We ran r2SCAN meta-GGA on hexagonal Zn3Rh2NiMg3 [P-62m] (remark: metallic, and in good metals electrons carry most of the heat) and found that its ratio of bulk to shear moduli (K/G) is 2.96, its speed of sound (longitudinal) is 4.81 km s⁻¹, its transverse sound velocity is 2.32 km s⁻¹, its mean sound velocity v_m is 2.61 km s⁻¹, its characteristic Debye temperature Θ is 317 K and its minimum lattice thermal conductivity κ_min is 0.87 W/mK.